DFT results

| crystal | space group | case | method | remark | result |
|---|---|---|---|---|---|
| KBF4 | I-42m | - | r2SCAN+rVV10 | - | static dielectric constant 4.3 |
| Ag2WS4 | I-42m | - | DFT-HSE06 | - | calculated least direct gap 2.42 eV |
| SrGaSbO | R3m | - | r2SCAN with independent particles and r2SCAN's gap, where absorption reaches 1 per μm | by direct transitions alone, 0.10 eV above the indirect gap | photon energy at which absorption reaches 1 per μm 1.44 eV |
| SrMg5Sb4 | P-3m1 | - | r2SCAN+rVV10 | - | density-of-states mass of the electrons 1.40 mₑ; electron mass in the lightest direction 0.24 mₑ; electron mass in the heaviest direction 1.03 mₑ; electrons' distance to the next band at their edge 0.70 eV; density-of-states mass of the holes 0.45 mₑ; hole mass in the lightest direction 0.14 mₑ |
| RuSeS | P213 | - | r2SCAN+rVV10 | - | volume 16.1 Å³ per atom |
| pyrochlore Lu2Ti2O7 | - | - | DFT-HSE06 | - | calculated band gap 4.32 eV |
| Rb2KTlCl4 | R-3m | - | r2SCAN+rVV10 | - | volume 28.1 Å³ per atom |
| ZrH2O | P63/mmc | - | vdW-DF3-opt2 | - | volume 8.8 Å³ per atom |
| PbSb2O6-type CaSb2O6 | P-31m | temperature: 300, carriers: electrons, doping: 19 | DFT-r2SCAN | - | mobility of electrons at 300 K by AMSET along the second-best axis 76 cm²/(V s); share of polar phonons in the pure crystal's scattering of electrons at 300 K 96 %; rate at which polar phonons scatter electrons in the pure crystal at 300 K 58.2 per ps; mobility with 10¹⁹ electrons per cm³ at 300 K by AMSET 64 cm²/(V s); conductivity with 10¹⁹ electrons per cm³ at 300 K by AMSET 102 S/cm; peak figure of merit with electrons at 300 K for an assumed lattice 0.09 |
| Pb2(C2O4)Br2 | C2/m | - | DFT-r2SCAN | - | formation energy -1.24 eV per atom |
| BaTl | Pm-3m | - | DFT-HSE06 | - | volume 39.4 Å³ per atom |
| Rb3TaO4 | Pnma | - | r2SCAN, of the electrons alone, at long wavelengths | - | birefringence 0.002; refractive index 1.615 |
| KAsH2 | P21/m | - | r2SCAN+rVV10 | - | volume 20.6 Å³ per atom |
| K3NaBaSb2 | R3m | - | r2SCAN+rVV10 | - | volume 37.7 Å³ per atom |
| ZnBeSe2 | Cm | - | DD-r2SCANH with spin-orbit coupling | - | calculated band gap 3.82 eV |
| ScSnH | P-6m2 | - | DFT-r2SCAN | - | phonon-limited resistivity at 300 K along the best direction in r2SCAN 17.88 μΩ cm |